First-principles data

Q: What does EAM (force field) give for CsCl-type TaMo?
A: The energy of mixing from Mo and Ta in the Im-3m structure is -82.66 meV/atom.